Task: estimate the DFT-HSE06 result for a substitutional Se impurity at the O site (5-fold site) in Cs3ReO4 (Imm2, orthorhombic) (1 in 16).
Answer: average distance from the dopant site to its nearest neighbor 2.502 Å and relative change in volume per atom 4.279 %

Task: estimate the DFT-PBEsol result for a neutral missing Cu atom (next to 10 Cu and 2 Rh) in RhCu7 (Fm-3m, cubic) (32-atom cell, Rh-rich).
Answer: formation energy E_f 1.52 eV

Q: What does DFT-HSE06 give for the (10-10) surface of FeAl6Si2 (P-62m, hexagonal) (11.5 Å film) (remark: doubtful: it includes the strain energy of another functional's geometry)?
A: The specific surface energy is 0.84 J/m2.

Q: What does DFT-HSE06 give for NbFeGe (Pnma, orthorhombic)?
A: The calculated bandgap energy is 0.00 eV.

Task: estimate the r2SCAN+rVV10 result for lutetium oxide fluoride (R-3m, rhombohedral).
Answer: hole effective mass (harmonic mean over directions) 1.622 m_e

Q: What does SCAN give for a substitutional Cl impurity at the O site in cubic antiperovskite Ca3GeO (1 in 8) (remark: doubtful: it includes the strain energy of another functional's geometry)?
A: The substitutional energy is 5.08 eV.

Task: estimate the TM result for a neutral missing Nb atom (next to 4 Cr and 4 Nb) in Nb3Cr (Fm-3m, cubic) (32-atom cell, Nb-rich).
Answer: formation energy E_f 3.27 eV

Q: What does r2SCAN+D3(BJ) give for Mg2Ga2S2Se3 (P-3m1, trigonal)?
A: The volume is 21.9 Å³ per atom.

Task: estimate the DFT-r2SCAN result for a neutral Pt-on-Nb antisite (site 2 of 5) in Nb14VPt (P4/mmm) (32-atom cell, from the pure elements).
Answer: formation energy E_f -1.64 eV

Q: What does DFT-r2SCAN give for a substitutional Zn impurity at the Co site (site 1 of 6) in Co6Ni7Cu (P3m1, trigonal) (16.7% Zn)?
A: The density of states within about 0.4 eV of the Fermi energy is 0.851 states/eV per atom, the degree of spin polarisation around EF is -63.12 %, the total spin moment per cell is 13.52 Bohr magnetons and the maximum local spin moment is 1.993 Bohr magnetons.

Q: What does DFT-PBEsol give for a neutral Cd vacancy (site 2 of 2) in Cd3S2Se (Immm) (30-atom cell)?
A: The density of states within about 0.4 eV of the Fermi energy is 0.441 states/eV per atom.

Task: estimate the DFT-r2SCAN result for the (10-10) surface of AgAl5 (P-3m1, trigonal) (5.0 Å film).
Answer: electron work function 4.22 eV

Q: What does LAK give for ZrTiNb2Mn8 (P3m1) (remark: doubtful: the cells may be in different spin or electronic states, so their differences needn't come from the stated change)?
A: The density of states within about 0.4 eV of the Fermi energy is 1.292 states/eV per atom.

Task: estimate the DFT-HSE06 result for the (11-20) surface of HfPo (P6_3/mmc, hexagonal) (3.7 Å film).
Answer: density of states within about 0.4 eV of the Fermi energy 0.997 states/eV per atom

Task: estimate the DFT-HSE06 result for MnRh2Al3 (P4/mmm, tetragonal).
Answer: magnetization M 0.48 μ_B/atom

Q: What does DFT-PBEsol give for the (100) surface of HfZrCN (I-4m2) (4.6 Å film) (remark: doubtful)?
A: The density of states within about 0.2 eV of the Fermi energy is 0.330 states/eV per atom.